formula  symmetry  case  method  remark  result
beta-Si3N4  -  Si self-interstitial, total magnetic moment 1 μB for q = -1 and 0 μB for q = -2  DD-r2SCAN  -  (2-/-) thermodynamic transition level above the valence band edge 5.30 eV; (2-/-) thermodynamic transition level below the conduction band edge 1.66 eV
α-Ga2O3  -  Pb incorporated on the Ga sublattice  DD-RSH-CAM  spin-orbit coupling matters here, and is left out; the host's gap may be too wide; this method missed its lab check  (-/+) thermodynamic transition level above the valence band edge 4.53 eV; (-/+) thermodynamic transition level below the conduction band edge 1.37 eV
cubic SrTiO3  Pm-3m  Ru on Sr's site  DD-RSH-CAM  less sure for a partly filled d or f shell; a charge may not be stable  (2-/-) thermodynamic transition level above the valence band edge 4.07 eV; (2-/-) thermodynamic transition level below the conduction band edge 0.20 eV
alpha-SnO  P4/nmm  W at an interstitial site  hybrid DFT (HSE06)  an unsure finite-size correction; a lower state may be missing; spin-orbit coupling matters here, and is left out; less sure for a partly filled d or f shell; this method missed its lab check  (0/+) thermodynamic transition level above the valence band edge 0.28 eV; (0/+) thermodynamic transition level below the conduction band edge 0.06 eV
sinoite (Si2ON2)  -  Pt at an interstitial site  DD-RSH-CAM  a lower state may be missing; spin-orbit coupling matters here, and is left out; less sure for a partly filled d or f shell; the host's gap may be too wide; this method missed its lab check  (+/2+) thermodynamic transition level above the valence band edge 2.01 eV; (+/2+) thermodynamic transition level below the conduction band edge 6.10 eV; (0/+) thermodynamic transition level above the valence band edge 3.85 eV; (0/+) thermodynamic transition level below the conduction band edge 4.26 eV; (2-/0) thermodynamic transition level above the valence band edge 5.71 eV; (2-/0) thermodynamic transition level below the conduction band edge 2.39 eV
bixbyite In2O3  Ia-3  Al on In's site, on the 8a site with 6 O neighbours at a mean 2.18 Å  r2SCAN with HSE06 band edges + a polaron self-interaction correction  a charge may not be stable; the host's gap may be too narrow; the carriers probably lie mostly on the host's atoms  (0/+) thermodynamic transition level above the valence band edge 0.55 eV; (0/+) thermodynamic transition level below the conduction band edge 2.06 eV
zinc-blende GeSi  F-43m  Cr on Ge's site  DD-RSH-CAM  less sure for a partly filled d or f shell; this method missed its lab check  (-/0) thermodynamic transition level above the valence band edge 0.61 eV; (-/0) thermodynamic transition level below the conduction band edge 0.40 eV
interstitial O in amorphous In-Zn oxide (In:Zn = 1:2)  -  at a site where it rests at charge 0 as a peroxide ion, with O bonded to Zn at 1.97 Å, In at 2.09 Å, and O bonded to Zn at 2.06 Å, Zn at 2.12 Å, Zn at 2.18 Å  DFT (r2SCAN)  a learned potential made the glass; not checked against measurements, and a related check on crystals missed; one site in one model  (2-/0) thermodynamic transition level above the valence band edge 0.62 eV
tetragonal PbTiO3  P4mm  interstitial N  DD-RSH-CAM  a lower state may be missing; this method missed its lab check  (-/0) thermodynamic transition level above the valence band edge 2.00 eV; (-/0) thermodynamic transition level below the conduction band edge 1.88 eV; (3-/-) thermodynamic transition level above the valence band edge 2.76 eV; (3-/-) thermodynamic transition level below the conduction band edge 1.12 eV
Li adsorbed on free-standing single-layer 2H-MoS2  -  -  r2SCAN+rVV10  depends on the cell's size; a carrier spreads over the cell; such values missed their lab check  (0/+) thermodynamic transition level above the valence band edge 1.36 eV; (0/+) thermodynamic transition level below the conduction band edge 0.40 eV; absolute (+1/0) transition level (vacuum level = 0) -4.80 eV
monoclinic HfO2  -  pair made of F incorporated on the O sublattice and N incorporated on the O sublattice, most stable geometry for each charge state  DFT (r2SCAN)  one charge would lose its carrier to a band; not checked against measurements  (-/0) thermodynamic transition level above the valence band edge 4.80 eV; rate of change with pressure of ET − EV for the (0/-1) level 18 meV/GPa; ∂(E_CBM − ε(0/-1))/∂P -13 meV/GPa
monoclinic ZrO2  P2_1/c  Fe at an interstitial site  DD-RSH-CAM  a lower state may be missing; less sure for a partly filled d or f shell; this method missed its lab check  (0/+) thermodynamic transition level above the valence band edge 5.43 eV; (0/+) thermodynamic transition level below the conduction band edge 0.86 eV; (2-/0) thermodynamic transition level above the valence band edge 5.91 eV; (2-/0) thermodynamic transition level below the conduction band edge 0.37 eV